First-principles data

* an extra Al atom in amorphous SiO2 of ordinary density, built by bond switching, charge +1, mean over cells: DD-PBE0 on r2SCAN geometries (remark: not checked against measurements; the glass is a bond-switching model; a lower path may be missing) ΔE‡ for 10 Å migration from the lowest-energy site 2.19 eV
* excess Co atom in non-crystalline HfSiO4, charge 0, mean over cells: r2SCAN+rVV10 on r2SCAN geometries (remark: not checked against measurements; a learned potential made the glass; charge or spin leaves the guest in some cells; an electronic state is unsure) ΔE‡ for 10 Å migration from the lowest-energy site 1.33 eV
* rubidium interstitial in hydrogenated SiCN glass, 39 at.% hydrogen, charge +1, mean over cells: r²SCAN (remark: not checked against measurements; the glass is a bond-switching model) ΔE‡ for 10 Å migration from the lowest-energy site 0.83 eV
* K interstitial in carbon-doped oxide (SiCOH) with CH3:Si = 2:3, charge +1, mean over cells: HSE06 on r2SCAN geometries (remark: not checked against measurements; the glass is a bond-switching model) ΔE‡ for 10 Å migration from the lowest-energy site 0.86 eV